DFT results

the TaCuRb2Se4 (010) surface in Fddd (6.9 Å film) was studied in DFT (PBEsol), where its electron affinity χ equals 2.47 eV.
Within DFT (PBEsol), the (100) surface of K2MnI5 in I4mm (4.2 Å film) is found to have an electron affinity χ of 4.98 eV.
Within HISS, the strontium tungsten oxide (010) surface in P2/c (11.6 Å film) is found to have an electron affinity χ of 2.56 eV.
Within DFT-LDA, the double perovskite strontium yttrium tantalate (010) surface (11.7 Å film) is found to have an electron affinity χ of 2.13 eV.
A (110) slab of SnBeSb2 (about 11 Å thick (on the ordered crystal's own axes), with P for the outermost Sb) was studied in HISS, where its electron affinity χ equals 4.66 eV.
A 2D form of Bi2Sb2S3Se3 in Pmc21 (2 layers) was studied in HISS (remark: doubtful), where its electron affinity χ equals 4.30 eV.
The (11-20) face of cesium dibromoiodate(I) in R-3m (9.6 Å film) was studied in HSE06 hybrid DFT, where its electron affinity χ equals 3.73 eV.
The (10-10) surface of YAuO2 in P63/mmc (15.3 Å film) was studied in DFT-LDA, where its electron affinity χ equals 2.99 eV.
Within DFT-LDA, the (11-20) surface of MgPbSnSe3 in P3m1 (8.3 Å film) is found to have an electron affinity χ of 3.57 eV.
A 2D form of plumboselite (Pb3SeO5) (1 layer) was studied in HISS, where its electron affinity χ equals 1.94 eV.
the Tl2Li3Br5 (010) surface in C2/m (4.2 Å film) was studied in r2SCAN meta-GGA, where its electron affinity χ equals 2.21 eV.
Within DFT (PBEsol), a sheet of RhPCl2 (remark: doubtful) is found to have an electron affinity χ of 4.94 eV.
Within r2SCAN meta-GGA, the BiLaCa2O6 (11-20) surface in R-3 (9.0 Å film) is found to have an electron affinity χ of 3.75 eV.
Within vdW-DF3-opt1, the (100) surface of Pb4CdS5 in Immm (8.2 Å film) is found to have an electron affinity χ of 3.63 eV.
Within HSE06 hybrid DFT, the scandium sesquitelluride (0001) surface in R-3c (6.6 Å film) is found to have an electron affinity χ of 3.78 eV.
Within HISS, the Zn2SeTe (010) surface in Cm (8.3 Å film) is found to have an electron affinity χ of 3.19 eV.
the arsenopyrite-type FeAsSe (110) surface (11.8 Å film) was studied in DFT (PBEsol) (remark: doubtful), where its electron affinity χ equals 4.80 eV.
A (001) slab of HgRb2GeSe4 (about 14 Å thick (on the ordered crystal's own axes), with Te for the outermost Se) was studied in HSE06 hybrid DFT (remark: doubtful: the cells may differ in a second way, such as a distortion that only some of them made, so their differences needn't come from the stated change), where its electron affinity χ equals 3.43 eV.
the AlIn4P2Sb3 (010) surface in Cm (4.4 Å film) was studied in DFT (PBEsol), where its electron affinity χ equals 3.72 eV.
Within HSEsol, the Ag2MgSiS4 (100) surface in I-42m (11.0 Å film) is found to have an electron affinity χ of 4.43 eV.
Within r²SCAN+rVV10, the (110) surface of Ga2GeTe in I-42d (12.6 Å film) is found to have an electron affinity χ of 4.03 eV.
Within DFT (PBEsol), the TlCs2As (010) surface in P21/m (7.5 Å film) is found to have an electron affinity χ of 1.94 eV.
A 2D form of InSiTe3 was studied in vdW-DF3-opt2, where its electron affinity χ equals 4.66 eV.
Within HSE06 hybrid DFT, the (100) surface of V2AgO6 in P-1 (10.4 Å film) (remark: doubtful) is found to have an electron affinity χ of 6.20 eV.